DFT results

Compound & Space group & System & Method & Result \\
\hline
PdPb2 & I4/mcm & - & DFT (LDA) & density of states within about 0.2 eV of the Fermi level 0.519 states/eV per atom \\
cubic Laves phase YAl2 & - & tin on the aluminum site, site fraction 1/16 & DFT (LDA) & density of states within about 0.4 eV of the Fermi level 0.469 states/eV per atom \\